Q: What does r2SCAN+SOC give for NbRh3 (Pm-3m, #221) (r2SCAN-relaxed structure)?
A: The ρ₀λ product (constant mean free path approximation) is 9.53 ×10⁻¹⁶ Ω m².

Task: estimate the r2SCAN+SOC result for B33 ZrAl (DFT-r2SCAN optimised structure, a0 < c0 < b0).
Answer: resistivity–mean free path product for transport along a, constant-λ approximation 7.30 ×10⁻¹⁶ Ω m², resistivity–mean free path product for transport along b, constant-λ approximation 22.3 ×10⁻¹⁶ Ω m², resistivity–mean free path product for transport along c, constant-λ approximation 21.0 ×10⁻¹⁶ Ω m² and resistivity-mean free path product ρλ in the constant-λ approximation (from the orientationally averaged conductivity) 13.1 ×10⁻¹⁶ Ω m²

Task: estimate the HSE06 hybrid DFT result for SrNi2Ge (P63/mmc) (r2SCAN structure).
Answer: resistivity–mean free path product for transport along a, constant-λ approximation 7.52 ×10⁻¹⁶ Ω m², resistivity–mean free path product for transport along c, constant-λ approximation 77.0 ×10⁻¹⁶ Ω m² and resistivity-mean free path product ρλ in the constant-λ approximation (from the orientationally averaged conductivity) 10.8 ×10⁻¹⁶ Ω m²

Task: estimate the LAK result for NiAs-type NbS (P6_3/mmc, #194) (r2SCAN-relaxed structure) (remark: the lattice has imaginary phonons at 295 K in one or more functionals).
Answer: resistivity–mean free path product for transport along a, constant-λ approximation 7.44 ×10⁻¹⁶ Ω m², resistivity–mean free path product for transport along c, constant-λ approximation 8.67 ×10⁻¹⁶ Ω m² and resistivity-mean free path product ρλ in the constant-λ approximation (from the orientationally averaged conductivity) 7.81 ×10⁻¹⁶ Ω m²

Q: What does r2SCAN+SOC give for Hf2SnC MAX phase (r2SCAN-relaxed structure)?
A: The resistivity–mean free path product for transport along a, constant-λ approximation is 11.9 ×10⁻¹⁶ Ω m², the resistivity–mean free path product for transport along c, constant-λ approximation is 24.2 ×10⁻¹⁶ Ω m² and the resistivity-mean free path product ρλ in the constant-λ approximation (from the orientationally averaged conductivity) is 14.3 ×10⁻¹⁶ Ω m².

Task: estimate the HSE06 hybrid DFT result for Sr3In4Pb (Cmcm, #63) (relaxed using the r2SCAN functional, a the shortest axis and c the longest).
Answer: resistivity–mean free path product for transport along a, constant-λ approximation 51.0 ×10⁻¹⁶ Ω m², resistivity–mean free path product for transport along b, constant-λ approximation 87.2 ×10⁻¹⁶ Ω m², resistivity–mean free path product for transport along c, constant-λ approximation 142 ×10⁻¹⁶ Ω m² and resistivity-mean free path product ρλ in the constant-λ approximation (from the orientationally averaged conductivity) 78.7 ×10⁻¹⁶ Ω m²

Q: What does HSE06 hybrid DFT give for Ti5Si3 (P6_3/mcm, #193) (remark: not checked against measurements; this method has a lower state, which isn't used)?
A: The resistivity–mean free path product for transport along a, constant-λ approximation is 28.8 ×10⁻¹⁶ Ω m², the resistivity–mean free path product for transport along c, constant-λ approximation is 17.6 ×10⁻¹⁶ Ω m² and the orientation-averaged ρ₀λ figure of merit in the constant-mean-free-path approximation is 23.7 ×10⁻¹⁶ Ω m².

Q: What does HSE06 hybrid DFT give for Li4RhH5 (I4/mmm, #139) (r2SCAN-relaxed structure)?
A: The resistivity–mean free path product for transport along a, constant-λ approximation is 21.4 ×10⁻¹⁶ Ω m², the resistivity–mean free path product for transport along c, constant-λ approximation is 16.5 ×10⁻¹⁶ Ω m² and the resistivity-mean free path product ρλ in the constant-λ approximation (from the orientationally averaged conductivity) is 19.5 ×10⁻¹⁶ Ω m².

Q: What does r2SCAN meta-GGA give for Y5Ir2 (C2/c) (r2SCAN structure, axes b < c < a)?
A: The resistivity-mean free path product ρλ in the constant-λ approximation (from the orientationally averaged conductivity) is 31.0 ×10⁻¹⁶ Ω m².

Q: What does HSE06 hybrid DFT give for Ni3CdN (Pm-3m) (r2SCAN structure)?
A: The ρ₀λ product (constant mean free path approximation) is 12.6 ×10⁻¹⁶ Ω m².

Q: What does r2SCAN+SOC give for Pd3In (Pm-3m, #221) (r2SCAN-relaxed structure)?
A: The ρ₀λ product (constant mean free path approximation) is 10.2 ×10⁻¹⁶ Ω m².

Task: estimate the LAK result for Cr3Si-type Nb3Os (r2SCAN-relaxed structure).
Answer: ρ₀λ product (constant mean free path approximation) 10.9 ×10⁻¹⁶ Ω m²

Task: estimate the DFT (PBEsol) result for Ca2Pd2Cd (Immm, #71) (relaxed using the r2SCAN functional, a the shortest axis and c the longest).
Answer: resistivity–mean free path product for transport along a, constant-λ approximation 10.6 ×10⁻¹⁶ Ω m², resistivity–mean free path product for transport along b, constant-λ approximation 15.5 ×10⁻¹⁶ Ω m², resistivity–mean free path product for transport along c, constant-λ approximation 18.6 ×10⁻¹⁶ Ω m² and resistivity-mean free path product ρλ in the constant-λ approximation (from the orientationally averaged conductivity) 14.1 ×10⁻¹⁶ Ω m²

Task: estimate the r2SCAN+SOC result for AuTl2 (I4/mcm, #140) (r2SCAN-relaxed structure).
Answer: resistivity–mean free path product for transport along a, constant-λ approximation 15.9 ×10⁻¹⁶ Ω m², resistivity–mean free path product for transport along c, constant-λ approximation 22.2 ×10⁻¹⁶ Ω m² and resistivity-mean free path product ρλ in the constant-λ approximation (from the orientationally averaged conductivity) 17.6 ×10⁻¹⁶ Ω m²

Task: estimate the r2SCAN meta-GGA result for Nb4N5 (I4/m, #87) (r2SCAN-relaxed structure).
Answer: resistivity–mean free path product for transport along a, constant-λ approximation 35.0 ×10⁻¹⁶ Ω m², resistivity–mean free path product for transport along c, constant-λ approximation 7.12 ×10⁻¹⁶ Ω m² and resistivity-mean free path product ρλ in the constant-λ approximation (from the orientationally averaged conductivity) 15.2 ×10⁻¹⁶ Ω m²

Task: estimate the HSE06 hybrid DFT result for Ca5Pt2 (C2/c) (r2SCAN structure, axes b < c < a).
Answer: resistivity-mean free path product ρλ in the constant-λ approximation (from the orientationally averaged conductivity) 26.2 ×10⁻¹⁶ Ω m²

Task: estimate the r2SCAN meta-GGA result for LiCaPb (P-6m2, #187) (r2SCAN-relaxed structure).
Answer: resistivity–mean free path product for transport along a, constant-λ approximation 33.7 ×10⁻¹⁶ Ω m², resistivity–mean free path product for transport along c, constant-λ approximation 37.6 ×10⁻¹⁶ Ω m² and resistivity-mean free path product ρλ in the constant-λ approximation (from the orientationally averaged conductivity) 34.9 ×10⁻¹⁶ Ω m²

Task: estimate the LAK result for La4As3 (I-43d, #220) (r2SCAN-relaxed structure) (remark: without dispersion, so weakly bound layers or chains may lie too far apart).
Answer: ρ₀λ product (constant mean free path approximation) 22.9 ×10⁻¹⁶ Ω m²

Task: estimate the r2SCAN meta-GGA result for NiGe2 (Cmce) (r2SCAN structure, axes c < b < a).
Answer: resistivity–mean free path product for transport along a, constant-λ approximation 20.7 ×10⁻¹⁶ Ω m², resistivity–mean free path product for transport along b, constant-λ approximation 10.5 ×10⁻¹⁶ Ω m², resistivity–mean free path product for transport along c, constant-λ approximation 10.3 ×10⁻¹⁶ Ω m² and resistivity-mean free path product ρλ in the constant-λ approximation (from the orientationally averaged conductivity) 12.5 ×10⁻¹⁶ Ω m²

Task: estimate the r2SCAN meta-GGA result for B20 PdGa (r2SCAN-relaxed structure).
Answer: ρ₀λ product (constant mean free path approximation) 16.1 ×10⁻¹⁶ Ω m²

Q: What does r2SCAN meta-GGA give for KNb4O5F (P4/mmm, #123) (r2SCAN-relaxed structure)?
A: The resistivity–mean free path product for transport along a, constant-λ approximation is 24.6 ×10⁻¹⁶ Ω m², the resistivity–mean free path product for transport along c, constant-λ approximation is 188 ×10⁻¹⁶ Ω m² and the resistivity-mean free path product ρλ in the constant-λ approximation (from the orientationally averaged conductivity) is 34.6 ×10⁻¹⁶ Ω m².

Q: What does HSE06 hybrid DFT give for SrCu2Sb2 (P4/nmm, #129) (r2SCAN-relaxed structure)?
A: The resistivity–mean free path product for transport along a, constant-λ approximation is 14.6 ×10⁻¹⁶ Ω m², the resistivity–mean free path product for transport along c, constant-λ approximation is 56.9 ×10⁻¹⁶ Ω m² and the resistivity-mean free path product ρλ in the constant-λ approximation (from the orientationally averaged conductivity) is 19.4 ×10⁻¹⁶ Ω m².

Task: estimate the r2SCAN meta-GGA result for TlMo3Te3 (P6_3/m, #176) (r2SCAN-relaxed structure) (remark: without dispersion, so weakly bound layers or chains may lie too far apart; its Fermi surface is small, so slight doping could change this greatly).
Answer: resistivity–mean free path product for transport along a, constant-λ approximation 6260 ×10⁻¹⁶ Ω m², resistivity–mean free path product for transport along c, constant-λ approximation 53.0 ×10⁻¹⁶ Ω m² and resistivity-mean free path product ρλ in the constant-λ approximation (from the orientationally averaged conductivity) 156 ×10⁻¹⁶ Ω m²

Q: What does HSE06 hybrid DFT give for Y4PtGa12 (Im-3m, #229) (r2SCAN-relaxed structure)?
A: The ρ₀λ product (constant mean free path approximation) is 27.7 ×10⁻¹⁶ Ω m².